First-principles data

r2SCAN meta-GGA gives ScInBiO2 (I4mm) a cell length a of 3.731 Å, a unit cell dimension c of 13.13 Å, a calculated density of 7.280 g cm⁻³, an average nearest-neighbour interatomic distance of 2.345 Å, a min. Bi–1NN distance of 3.347 Å and a longest center-to-vertex distance in the Bi coordination polyhedron of 3.794 Å.
GGA-PBEsol predicts that ZrAuCuSn (Pmmm) has a density of states within about 0.2 eV of the Fermi energy of 0.465 states/eV per atom, a Fermi-surface average of vF of 5.155 10⁵ m/s, an arithmetic mean of the Voigt and Reuss shear moduli of 54.35 GPa, a Hill-averaged Young's modulus of 143.3 GPa, a direction-averaged Drude plasma frequency of 4.616 eV and a direction-averaged ρλ of 13.99 10⁻¹⁶ Ω m².
GGA-PBEsol gives Ti2PtNiGe2 (R3m) (uniaxial strain ε = -2% along [0001]) a min. optical phonon freq. at Γ (imag. as negative) of 107.5 cm^-1.
HSE06 hybrid DFT gives MoHgInF6 (P312) an average nearest-neighbour interatomic distance of 2.151 Å and a cell length a of 6.978 Å.